Simulation summary

Task: estimate the DFT-r2SCAN result for a Si dangling bond (backed by three N) near the interface of Si3N4 on GaN(1-100) (5.0 Å into the amorphous Si3N4 from interface 2, Fermi level at the VBM of GaN, against H2 molecules) (remark: one site in one model; not checked against measurements).
Answer: formation energy from the H-passivated site (charge +1) -1.45 eV, formation energy from the H-passivated site (charge 0) 1.43 eV and formation energy from the H-passivated site (charge -1) 4.41 eV

Task: estimate the HISS result for a Ge3≡Ge• dangling bond near the GeO<sub>2</sub>/Ge(110) interface (depth 0.7 Å in Ge at interface 2, E<sub>F</sub> at the Ge valence-band maximum, relative to isolated H<sub>2</sub> molecules) (remark: one site in one model; not checked against measurements).
Answer: formation energy from the H-passivated site (charge +1) 1.04 eV, formation energy from the H-passivated site (charge 0) 0.89 eV and formation energy from the H-passivated site (charge -1) 1.30 eV